DFT results

[r2SCAN+rVV10] B2 TbMg(110)/tetragonal ZrO₂(101), fit 3: shortest distance across the interface = 1.99 Å, interface dipole = 0.360 eV
[r2SCAN+rVV10 with HSE06 band edges] cubic CaO(100)/cubic BaTe(100) interface: VBO (CaO − BaTe) = -1.88 eV, CBO (CaO − BaTe) = 1.39 eV
[r2SCAN+rVV10] single-layer GaTe supported on Cr(110): unrelaxed separation energy per unit area = 1.35 J/m^2, equilibrium interlayer distance d_eq = 2.42 Å, WF of the contact = 4.97 eV, ΔE_vac on adding the sheet = -0.776 eV
[r2SCAN+rVV10] Ni(111) on top of MoN-terminated MoN(112̄0): work of separation = 3.61 J/m^2, W_adh (upper limit 2 × metal surface energy) = 3.61 J/m^2, Young contact angle θ_Y = 62.6 °, interlayer distance at the interface = 1.87 Å
[r2SCAN+rVV10 with HSE06's edges] Tc₂LuSiC [No. 71]: n-type Schottky barrier height on GaN(101̄0) (r2SCAN+rVV10 with HSE06 band edges) = 1.46 eV, hole barrier height Φ_h of the Schottky contact to GaN(101̄0), calculated with r2SCAN+rVV10 and HSE06 band-edge positions = 1.78 eV
[r2SCAN+rVV10] P21/c LaTaO4(100) on F-43m CdTe(110): work of separation = 0.369 J/m^2, shortest distance across the interface = 2.27 Å, interface dipole = -0.497 eV
[HSE06 + spin-orbit coupling] InAs0.9375Sb0.0625/In0.6875Ga0.3125As0.4375Sb0.5625 on InAs(001): CBO (In₀.₆₈₇₅Ga₀.₃₁₂₅As₀.₄₃₇₅Sb₀.₅₆₂₅ − InAs₀.₉₃₇₅Sb₀.₀₆₂₅) = 0.315 eV, VBO (InAs₀.₉₃₇₅Sb₀.₀₆₂₅ − In₀.₆₈₇₅Ga₀.₃₁₂₅As₀.₄₃₇₅Sb₀.₅₆₂₅) = -0.395 eV, calculated bandgap of InAs₀.₉₃₇₅Sb₀.₀₆₂₅ = 0.212 eV, calculated bandgap of In₀.₆₈₇₅Ga₀.₃₁₂₅As₀.₄₃₇₅Sb₀.₅₆₂₅ = 0.131 eV
[r2SCAN+rVV10] Fd-3m HfW2(100) on P-1 HfZrO4(001) [baddeleyite (001)]: shortest distance across the interface = 2.08 Å, interface dipole = -0.134 eV
[r2SCAN+rVV10] body-centered tetragonal In(001)/cubic BeSe(100) (remark: this method failed a lab check: work of separation): work of separation = 0.572 J/m^2
[r2SCAN with HSE06 band edges] InGaP₂(110)–Y interface (remark: this method failed a lab check: a barrier's change between two contacts on one III–V crystal; this method failed a lab check: a barrier's change between two nitrides or other such compounds on Si or Ge): n-type barrier height = 0.741 eV, p-type barrier height = 0.993 eV
[r2SCAN+rVV10 with HSE06 band edges] tetragonal ZrO₂(001)/orthorhombic K₂PtS₂(001) interface: VBO (ZrO₂ − K₂PtS₂) = -4.87 eV, CBO (ZrO₂ − K₂PtS₂) = -1.58 eV
[r2SCAN meta-GGA] V₂Ta₅Ti₂Ge₃C₆ [No. 187] (remark: the magnetic order is undecided): total magnetic moment per atom = 0.05 μB/atom
[r2SCAN+rVV10 with HSE06 band edges] cubic CaO(100)/monoclinic Zn₃Mo₂O₉(102̄) interface, fit 2: VBO (CaO − Zn₃Mo₂O₉) = 0.801 eV, CBO (CaO − Zn₃Mo₂O₉) = 1.71 eV
[r2SCAN+rVV10 with HSE06 band edges] trigonal ZrS₂(0001)/cubic C(100) interface, fit 4: CBO (ZrS₂ − C) = -3.90 eV
[r2SCAN meta-GGA] Sn₃PbO₈ [No. 10], face: (1 0 0): A({100})/A_total from the Wulff construction = 14 %
[r2SCAN+rVV10] rock-salt TiC [No. 225], partner: Ru(0001): DFT (r2SCAN+rVV10) work of adhesion to the ruthenium (0001) surface = 3.67 J/m^2, ratio of work of adhesion to work of cohesion for the interface with Ru(0001) (DFT, r2SCAN+rVV10) = 0.57, Ru(0001) interface energy σ_int from r2SCAN+rVV10 = 1.63 J/m^2
[r2SCAN+rVV10] hexagonal CdSe(101̄0)/cubic BaS(100): work of separation = 0.593 J/m^2, shortest distance across the interface = 2.55 Å, interface dipole = 1.91 eV
[r2SCAN+rVV10] cubic MgAl₂O₄(110)/cubic GaAs(110): work of separation = 1.12 J/m^2, shortest distance across the interface = 1.94 Å, interface dipole = -1.21 eV
[r2SCAN with hybrid band edges] GaN channel with an a-Si₀.₇Mg₀.₃O₁.₇ dielectric (remark: a learned potential made the glass): valence band offset (barrier for holes) = 1.56 eV
[r2SCAN+rVV10] bcc V(110)/skutterudite CoSb₃(110): shortest distance across the interface = 2.20 Å
[r2SCAN+rVV10] P-3m1 ZrSe2(0001) on Fd-3m Si(111): shortest distance across the interface = 2.37 Å
[r2SCAN+rVV10] orthorhombic ZrSi(010)/cubic SrS(100) (remark: this method failed a lab check: work of separation): work of separation = 0.573 J/m^2
[r2SCAN+rVV10] L12 HfIr₃(100)/cubic InAs(100): shortest distance across the interface = 2.42 Å, interface dipole = -0.493 eV
[HSE06 + spin-orbit coupling] CdSe/Cd0.8125Mg0.1875Se on ZnTe(001): CBO (Cd₀.₈₁₂₅Mg₀.₁₈₇₅Se − CdSe) = 0.209 eV, VBO (CdSe − Cd₀.₈₁₂₅Mg₀.₁₈₇₅Se) = 0.150 eV, calculated bandgap of CdSe = 1.38 eV, calculated bandgap of Cd₀.₈₁₂₅Mg₀.₁₈₇₅Se = 1.74 eV